With PBEsol, we obtain for the neutral La self-interstitial in lanthanum cobalt silicide (La2Co2Si) [R-3m] (relative to the pure elements, supercell of 35 atoms) a formation energy of 0.84 eV.